| formula | symmetry | system | method | remark | result |
|---|---|---|---|---|---|
| Sc4N3 | No. 221 | - | r²SCAN | - | resistivity ρ at 300 K 44.6 μΩ cm |
| Cr6S | No. 162 | - | LDA | - | density of electronic states g(E) within roughly 0.2 eV on either side of the Fermi level 0.906 states/eV per atom |
| Pb2HgSSe2 | No. 156 | lattice fixed to that of Cd2HgSSe2 | GGA-PBEsol | doubtful: a control may not isolate what it is meant to, or may not be quite as described | lowest optical-branch frequency at the BZ center (negative for an imaginary mode) -28.20 cm⁻¹ |
| Cs2K2CdP2 | No. 166 | - | SCAN+rVV10 | - | computed electronic band gap 0.99 eV |
| TaW4Mo | No. 164 | - | HSE | - | density of electronic states g(E) within roughly 0.2 eV on either side of the Fermi level 0.312 states/eV per atom |
| RbKH2I4 | I222 | - | GGA-PBEsol | - | average volume per atom 35.2 Å3/atom |
| Mg6AgGa2 | No. 189 | - | optB88-vdW | - | computed electronic band gap 0.00 eV |
| Ce2NBi | No. 129 | - | HSE | - | computed electronic band gap 0.00 eV |
| Sn2GePb5 | Cmm2 | +3% biaxial strain in the (001) plane | AM05 | - | average volume per atom 38.3 Å3/atom |
| ZnGa2S2Te2 | No. 1 | - | GGA-PBEsol | - | static dielectric constant κ 11.9 |
| Pd6AgAu3In2 | Cm | - | GGA-PBEsol | - | lowest optical-branch frequency at the BZ center (negative for an imaginary mode) 60.77 cm⁻¹ |
| MnPdNi4 | No. 216 | - | WC | - | density of electronic states g(E) within roughly 0.2 eV on either side of the Fermi level 1.233 states/eV per atom; maximum site-projected spin moment 3.673 μ_B |
| MgZnSSe | No. 25 | external pressure of 2 GPa | HSE | - | computed minimum direct energy gap 3.299 eV |
| ScPdGa | No. 63 | - | SevenNet-0 (machine-learned potential) | - | formation enthalpy -0.83 eV/atom |
| TiWCrC3 | No. 156 | - | N12 | - | magnetic moment per atom 0.25 μB/atom |
| Cu2InGaSe2Te2 | No. 5 | +1.5% biaxial strain parallel to (001) | r²SCAN+rVV10 | - | average volume per atom 26.0 Å3/atom |
| ScPt2Pd | No. 123 | - | BEEF-vdW | - | average volume per atom 16.3 Å3/atom |
| CaZr2Ir2 | No. 139 | -1.5% biaxial strain parallel to (001) | GGA-PBEsol | - | density of electronic states g(E) within roughly 0.2 eV on either side of the Fermi level 0.668 states/eV per atom; strain energy E_s 4.822 meV atom⁻¹; mean in-plane stress σ_∥ (positive = tensile) -2.503 GPa |
| Na4AuI2Cl | No. 10 | - | r²SCAN | - | formation enthalpy -1.32 eV/atom |
| VW | No. 227 | - | WC | - | density of electronic states g(E) within roughly 0.2 eV on either side of the Fermi level 0.913 states/eV per atom; mean Fermi velocity ⟨v_F⟩ 5.064 10⁵ m/s |
| AuMgCuZn | F-43m | - | r²SCAN | - | computed electronic band gap 0.00 eV |
| zinc silicon nitride (ZnSiN2) | No. 160 | - | HSE | - | computed minimum direct energy gap 2.027 eV |
| BeZn4Se3Te2 | No. 44 | - | HSE | - | computed minimum direct energy gap 2.212 eV |
| Cs3Ag3Sb2 | No. 166 | - | MVS | - | CBM effective mass 0.43 m_e |